First-principles data

cubic diamond (C), complex formed by magnesium on a lattice site and beryllium on a lattice site, charge +1, spin 1/2, about Cs symmetry, nucleus: Mg with 1 Be at 1.91 Å and 8 C at 2.02 to 2.58 Å, part of the defect, 2.02 Å from the atom with the most spin by DFT-HSE06 (remark: the isotropic part lacks core polarization) => ²⁵Mg HFC principal component A_ii (smallest in magnitude) -0.97 MHz, ²⁵Mg A-tensor eigenvalue ranked second by absolute value 3.64 MHz, principal value of A(²⁵Mg) with the greatest magnitude 11.4 MHz
4H-SiC, complex formed by substitutional magnesium on the silicon site and substitutional magnesium on the silicon site, 4H polytype, charge 0, spin 2, on the hexagonal site of Si and the quasi-cubic site of Si, about C1 symmetry, nucleus: Mg with 4 C at 2.06 to 2.13 Å, part of the defect, 2.06 Å from the atom with the most spin by DFT-HSE06 (remark: a state with opposed spins is lower; the ground state is unsure; the isotropic part lacks core polarization) => ²⁵Mg HFC principal component A_ii (smallest in magnitude) 4.48 MHz, ²⁵Mg A-tensor eigenvalue ranked second by absolute value 4.94 MHz, principal value of A(²⁵Mg) with the greatest magnitude 6.66 MHz
rocksalt MgO, complex formed by substitutional scandium on the magnesium site and substitutional gallium on the magnesium site, charge +1, spin 1/2, about C2v symmetry, nucleus: Mg with 6 O at 2.02 to 2.15 Å, 4.38 Å from the atom with the most spin, mean of 2 alike by DFT-HSE06 (remark: this charge is never the stable one; the isotropic part lacks core polarization) => ²⁵Mg HFC principal component A_ii (smallest in magnitude) -6.56 MHz, ²⁵Mg A-tensor eigenvalue ranked second by absolute value -6.56 MHz, principal value of A(²⁵Mg) with the greatest magnitude -7.66 MHz
rutile (TiO2), complex formed by hydrogen in an interstitial position and substitutional magnesium on the titanium site, charge 0, spin 1/2, about C1 symmetry, nucleus: Mg with 6 O at 2.02 to 2.09 Å, part of the defect, 2.09 Å from the atom with the most spin by DFT-HSE06 (remark: this charge is never the stable one; the isotropic part lacks core polarization) => ²⁵Mg HFC principal component A_ii (smallest in magnitude) 1.54 MHz, ²⁵Mg A-tensor eigenvalue ranked second by absolute value 2.33 MHz, principal value of A(²⁵Mg) with the greatest magnitude 2.39 MHz
h-BN, substitutional magnesium on the boron site, at the measured lattice, charge +1, spin 1, about C3v symmetry, nucleus: Mg with 4 N at 1.99 to 2.11 Å, part of the defect, 1.99 Å from the atom with the most spin by DFT-HSE06 (remark: the isotropic part lacks core polarization) => ²⁵Mg HFC principal component A_ii (smallest in magnitude) 7.60 MHz, ²⁵Mg A-tensor eigenvalue ranked second by absolute value 7.60 MHz, principal value of A(²⁵Mg) with the greatest magnitude 8.07 MHz
zinc-blende GaP (F-43m), Cd on Ga's site next to Mg on Ga's site, charge -1, spin 1/2, about Cs symmetry, nucleus: Mg with 4 P at 2.45 to 2.49 Å, part of the defect, 2.49 Å from the atom with the most spin by DFT-HSE06 (remark: the isotropic part lacks core polarization) => ²⁵Mg HFC principal component A_ii (smallest in magnitude) 0.71 MHz, ²⁵Mg A-tensor eigenvalue ranked second by absolute value 3.54 MHz, principal value of A(²⁵Mg) with the greatest magnitude 3.56 MHz